Simulation summary

gaseous W(OMe)2, name: dimethoxotungsten
functional: CCSD(T)//ωB97X-D3(BJ)
remark: not checked against measurements; a ground state's spin is unsure; the ion is at best metastable
adiabatic electron affinity Eea: 0.07 eV

gaseous TeO2Cl, name: chlorodioxotellurium
functional: ωB97M-V//ωB97X-D3(BJ)
adiabatic electron affinity Eea: 4.45 eV

gaseous HfI, name: hafnium monoiodide
functional: CCSD(T)//ωB97X-D3(BJ)
remark: not checked against measurements
adiabatic electron affinity Eea: 0.82 eV

gaseous NbO(OH), name: hydroxooxoniobium
functional: CCSD(T)//ωB97X-D3(BJ)
remark: not checked against measurements; a ground state's spin is unsure
adiabatic electron affinity Eea: 1.13 eV
vertical detachment energy (VDE) of the anion: 1.29 eV

gaseous Cu(acac)(CNMe), name: (acetylacetonato)(methyl isocyanide)copper
functional: ωB97M-V//ωB97X-D3(BJ)
remark: not checked against measurements; the ion is at best metastable; a dipole-bound anion wouldn't show in this basis
adiabatic electron affinity Eea: -0.02 eV

gaseous SeH(vinyl), name: hydrido(vinyl)selenium
functional: PBE0-D3(BJ)//ωB97X-D3(BJ)
remark: not checked against measurements; the ion is at best metastable
adiabatic electron affinity Eea: -0.73 eV
vertical detachment energy (VDE) of the anion: 1.21 eV

gaseous BCl3(PMe3), name: trichloro(trimethylphosphine)boron
functional: PBE0-D3(BJ)//ωB97X-D3(BJ)
remark: not checked against measurements; the ion is at best metastable; a dipole-bound anion wouldn't show in this basis
adiabatic electron affinity (anion is a weakly bound complex of fragments): -0.55 eV

gaseous As(CF3)3, name: tris(trifluoromethyl)arsine
functional: r²SCAN-D4//ωB97X-D3(BJ)
remark: not checked against measurements
adiabatic electron affinity Eea: 0.95 eV
vertical detachment energy (VDE) of the anion: 2.82 eV

gaseous CH3CH2N(CH2)CH2CH3
functional: ωB97M-V//ωB97X-D3(BJ)
remark: not checked against measurements; the ion is at best metastable
adiabatic electron affinity Eea: -0.21 eV

gaseous VI, name: vanadium monoiodide
functional: PBE0-D3(BJ)//ωB97X-D3(BJ)
remark: not checked against measurements; a ground state's spin is unsure
adiabatic electron affinity Eea: 1.07 eV

gaseous CF3N
functional: ωB97M-V//ωB97X-D3(BJ)
remark: not checked against measurements
adiabatic electron affinity Eea: 2.40 eV

gaseous CuCp(C2Me2), name: (2-butyne)(cyclopentadienyl)copper
functional: B2GP-PLYP-D3(BJ)//ωB97X-D3(BJ)
remark: not checked against measurements; the ion is at best metastable; a dipole-bound anion wouldn't show in this basis
adiabatic electron affinity Eea: -0.12 eV